Calculated properties

Q: What does r2SCAN give for a complex of an interstitial H atom and the C self-interstitial (H_i–C_i) in diamond (C) (most stable configuration of each charge state)?
A: The minimum principal component of the elastic dipole tensor, charge state -1, Fermi level at the valence band maximum (positive for expansion) is 19.0 eV, the middle eigenvalue of the elastic dipole tensor, charge state -1, E_F at the valence band maximum (positive for lattice expansion) is 21.4 eV and the P_1 in the -1 charge state for E_F = E_v (elastic dipole principal values ordered P_1 ≥ P_2 ≥ P_3, positive for dilatation of the crystal) is 71.8 eV.